First-principles data

- TiSi (space group Pnma), interstitial C next to a vacancy of Ti, in a hole beside the vacant site: DFT (PBEsol) (remark: not checked against measurements) formation energy relative to that of another arrangement of the same pair -0.09 eV, defect formation energy relative to the lowest-energy C site at the Ti-rich limit where a native defect becomes spontaneous 5.20 eV, defect formation energy relative to the lowest-energy C site at the Si-rich limit where a native defect becomes spontaneous 0.12 eV, relative formation energy of C (most stable site = 0) at chemical potentials midway between the two limits 1.87 eV